* tetradymite-type Sb₂Te₂Se: r2SCAN+rVV10, averaged at 300 K mean hole mass 0.133 mₑ
* ZnCdBa₄As₄ (space group I222): r2SCAN+rVV10, averaged at 300 K mean hole mass 0.67 mₑ
* Ca3N2 (space group C2/m): r2SCAN, averaged at 300 K mean hole mass 1.88 mₑ
* CdCl2-type CdBr₂: r2SCAN+rVV10, averaged at 300 K mean hole mass 1.357 mₑ
* LiPSe₂ (space group Pc): r2SCAN, averaged at 300 K mean hole mass 0.73 mₑ
* SnCu₂K₂Te₄ (space group Fmm2): r2SCAN+rVV10, averaged at 300 K mean hole mass 0.74 mₑ
* CaB₃C₂N (space group Amm2): a calculation of effective masses (r2SCAN on HSE06's structure, without spin-orbit coupling) mean hole mass 0.40 mₑ, density-of-states mass of the electrons 0.62 mₑ, electron mass in the lightest direction 0.35 mₑ, electron mass in the heaviest direction 0.86 mₑ, electrons' distance to the next band at their edge 1.02 eV, density-of-states mass of the holes 0.73 mₑ
* Ba₂MgB₂O₆ (space group R-3m): r2SCAN, averaged at 300 K mean hole mass 1.57 mₑ
* P-AuBr: r2SCAN+D4, averaged at 300 K mean hole mass 0.76 mₑ
* Ruddlesden-Popper SnSr₂O₄ (space group I4/mmm): r2SCAN, averaged at 300 K mean hole mass 1.66 mₑ
* TaTlS₃ (space group Pnma): r2SCAN, averaged at 300 K mean hole mass 1.27 mₑ
* K2Zr(BO3)2 (space group R-3m): a calculation of effective masses (r2SCAN on HSE06's structure, without spin-orbit coupling) mean hole mass 1.84 mₑ, density-of-states mass of the electrons 1.14 mₑ, electron mass in the lightest direction 0.97 mₑ, electron mass in the heaviest direction 1.79 mₑ, electrons' distance to the next band at their edge 0.80 eV, density-of-states mass of the holes 3.05 mₑ
* NiAs-type MnSe (space group P6₃/mmc): r2SCAN+rVV10, averaged at 300 K mean hole mass 0.37 mₑ
* corderoite (Hg₃S₂Cl₂) (space group I2₁3): r2SCAN, averaged at 300 K mean hole mass 2.605 mₑ
* defect chalcopyrite In₂ZnTe₄: r2SCAN+rVV10, averaged at 300 K mean hole mass 0.50 mₑ
* Mg₄LiSb₃ (space group R-3m): r2SCAN+rVV10, averaged at 300 K mean hole mass 0.35 mₑ